First-principles data

MN15-L gives Au substituting for Mo in MoO3-II [P21/m] (1 in 8) a net spin magnetic moment per cell of 1 Bohr magnetons and a largest local magnetic moment (spin contribution) of 0.839 Bohr magnetons.

PBEsol+D3(BJ) gives a substitutional Cu impurity at the Mg site in strontium magnesium nitride (SrMg2N2) [P4mm, No. 99] (with 12.5% copper) a net spin magnetic moment per cell of 0.909 Bohr magnetons and a largest local magnetic moment (spin contribution) of 0.222 Bohr magnetons.

r2SCAN+rVV10 gives a substitutional H impurity at the O site (site 3 of 4) in Ge2 Lu1 O7 Y1 [C2, No. 5] (substitution level 1/21) a net spin magnetic moment per cell of 1 Bohr magnetons and a largest local magnetic moment (spin contribution) of 0.091 Bohr magnetons.

WC predicts that K substituting for Ba in Ba2OsHO6 [Cm] (1 in 10) (remark: not the ground state; doubtful: the moment doesn't fit the electron count, so bands are partly filled on this k-mesh) has a net spin magnetic moment per cell of 3.849 Bohr magnetons and a largest local magnetic moment (spin contribution) of 0.492 Bohr magnetons.

r2SCAN meta-GGA predicts that a substitutional Mn impurity at the Ga site (next to 3 N and 1 P) in Ga3 N2 P1 [R3, No. 146] (substitution level 1/24) has a net spin magnetic moment per cell of 4 Bohr magnetons and a largest local magnetic moment (spin contribution) of 3.739 Bohr magnetons.

DFT (PBEsol) gives a substitutional S impurity at the F site (6-fold site) in cesium sodium fluoride (CsNa2F3) [Immm, No. 71] (substitution level 1/15) a net spin magnetic moment per cell of 1 Bohr magnetons and a largest local magnetic moment (spin contribution) of 0.698 Bohr magnetons.

DFT (PBEsol) predicts that a neutral Al vacancy in potassium aluminum oxide (K3AlO3) [C2/m, No. 12] (supercell of 28 atoms) has a net spin magnetic moment per cell of 3 Bohr magnetons and a largest local magnetic moment (spin contribution) of 0.810 Bohr magnetons.

DFT (PBEsol) predicts that a neutral Zn vacancy (site 5 of 6) in S1 Te1 Zn2 [Cm, No. 8] (supercell of 36 atoms) has a net spin magnetic moment per cell of 0.071 Bohr magnetons and a largest local magnetic moment (spin contribution) of 0.061 Bohr magnetons.